Formula  Symmetry  Functional  Remark  Formation energy referenced to the R-3m phases of Mg2Pd3Si and Cd2Pd3Si [meV/atom]
Cd1 Mg3 Pd6 Si2  R3m  optB88-vdW  doubtful: it includes the strain energy of another functional's geometry  -5.992
Cd3 Mg1 Pd6 Si2  R3m  optB88-vdW  doubtful: it includes the strain energy of another functional's geometry  -5.800